First-principles data

At the HSE12 level, KOsF₆ (#166) shows a calculated band gap of 4.3 eV.
At the HISS level, TiCu₂Al (#216) shows a calculated band gap of 0.0 eV.
According to PBEsol, Cs₂KRbCa₄Sb₄ (#107) (under uniaxial strain of -1% in the [100] direction) has a calculated band gap of 1.5 eV.
According to vdW-DF2, LiMgZn₃Al (#160) has a calculated band gap of 0.0 eV.